When In1 Pb3 (111) in Pm3̄m is calculated with r²SCAN+rVV10, the surface energy γ is 0.48 J/m².
When Ga2 Th1 (112̄1) in P6/mmm is calculated with PBE, the surface energy γ is 1.32 J/m².